DFT results

| Crystal | Space group | Case | Functional | Remark | Result |
|---|---|---|---|---|---|
| SrMgGa2 | R3m | - | DFT (PBEsol) | doubtful | Drude plasma energy ħω_p along the c axis 4.268 eV |
| rhombohedral PbBi2HfO6 | R3 | - | HSEsol | - | computed lowest direct band-gap energy E_dir 3.388 eV |
| monoclinic MnNiP4 | P2/m | - | AM05 | doubtful: it includes the strain energy of another functional's geometry | formation energy from the elements -0.57 eV atom⁻¹ |
| wurtzite InN | - | +1.5% shear, axes [1-100] and [0001] | CAM-B3LYP | - | E(ε) − E(0) 0.748 meV/atom; σ_shear 1.014 GPa |